{"compound": "hexagonal Ca3CrN3H", "space_group": "P63/m, No. 176", "method": "PBE", "mass density [g/cm3]": 3.12, "E_hull (compound itself excluded from the hull) [meV per atom]": -4, "crystal binding energy relative to isolated atoms [eV per atom]": 4.40}
{"compound": "layered LiCrO2", "method": "r²SCAN+U", "mass density [g/cm3]": 4.33}
{"compound": "tetragonal Ti3O", "space_group": "I4/mmm, No. 139", "method": "r²SCAN", "mass density [g/cm3]": 4.90, "E_hull (compound itself excluded from the hull) [meV per atom]": 109, "crystal binding energy relative to isolated atoms [eV per atom]": 5.65, "DOS(E_F) [per eV per atom]": 0.48}
{"compound": "monoclinic Na3Au2O4F", "space_group": "C2/m, No. 12", "method": "r²SCAN", "mass density [g/cm3]": 6.97, "E_hull (compound itself excluded from the hull) [meV per atom]": 21, "crystal binding energy relative to isolated atoms [eV per atom]": 3.53}
{"compound": "monoclinic ZnFe3O2(PO4)2", "space_group": "P21/m, No. 11", "method": "r²SCAN+U", "mass density [g/cm3]": 4.25, "E_hull (compound itself excluded from the hull) [meV per atom]": 7}
{"compound": "cubic SiH2F2", "space_group": "P-43m, No. 215", "method": "rev-vdW-DF2", "mass density [g/cm3]": 1.39, "E_hull (compound itself excluded from the hull) [meV per atom]": 29}
{"compound": "CsLa2CuSe6", "space_group": "C2/m", "method": "r²SCAN+rVV10", "mass density [g/cm3]": 5.31, "E_hull (compound itself excluded from the hull) [meV per atom]": 21, "crystal binding energy relative to isolated atoms [eV per atom]": 4.46}
{"compound": "tetragonal La2PuCu2", "space_group": "P4/mbm, No. 127", "method": "PBE", "mass density [g/cm3]": 8.41, "E_hull (compound itself excluded from the hull) [meV per atom]": 90, "crystal binding energy relative to isolated atoms [eV per atom]": 3.83, "DOS(E_F) [per eV per atom]": 1.56}